Task: estimate the DFT (r2SCAN) result for CaCrF4 (I4/mcm) (spins ferromagnetic).
Answer: largest on-site spin moment 3.734 μ_B